Simulation summary

acetone adsorbed on hydroxylated α-Al2O3(0001), with 15.3 bridging OH per nm², molecular adsorption, coverage 0.73 nm⁻² / r2SCAN+rVV10 / deformation energy of the surface: 0.08 eV / deformation energy of the adsorbate: 0.01 eV / interaction energy of the deformed adsorbate and surface: -0.73 eV / nonlocal dispersion term of the adsorption energy: -0.27 eV
nickel monosilicide (Pnma), silicon self-interstitial / RPBE + transition-state theory with r2SCAN vibrations (remark: the same calculation in r2SCAN missed its lab check on diffusion in compounds; its lowest form is Si on Ni's site plus Ni interstitial) / log10 of the defect's own diffusion coefficient in cm²/s at 300 °C (along b): -11.0
ZrO2, tetragonal, S.G. P42/nmc, 3.12% of cation sites occupied by Ge, zero pressure, one Zr31GeO64 SQS / r²SCAN (remark: not checked against measurements) / mean optical permittivity: 5.05
C5H5 adsorbate layer on NiAl(110) terminated by both Al and Ni, surface cell area 1.64 nm² / r2SCAN+rVV10//rev-vdW-DF2 (remark: not checked against measurements; at best metastable in rev-vdW-DF2) / mean formation energy per adsorbate (4.9 per nm², against CH4(g) and H2(g)): 6.83 eV